First-principles data

r²SCAN+rVV10 run on InGaS3 (indium gallium sulfide) (P31c, trigonal) finished: density ρ = 4.09 g/cm^3, energy above the lowest-energy combination of other phases = 33 meV/atom, cohesive energy (E_coh) = 3.75 eV/atom
r²SCAN run on HfNi4Cd intermetallic (F-43m, cubic) finished: density ρ = 11.07 g/cm^3, energy above the lowest-energy combination of other phases = 6 meV/atom, cohesive energy (E_coh) = 4.68 eV/atom, N(EF) = 0.70 per eV per atom
r²SCAN+U run on Cu2Ti5O11 (copper titanium oxide) (P-1, triclinic), treated as non-magnetic finished: density ρ = 3.86 g/cm^3
r²SCAN run on ScTi5N3 (scandium titanium nitride) (C2/m, monoclinic) finished: density ρ = 4.60 g/cm^3, energy above the lowest-energy combination of other phases = 43 meV/atom, cohesive energy (E_coh) = 6.06 eV/atom, N(EF) = 0.39 per eV per atom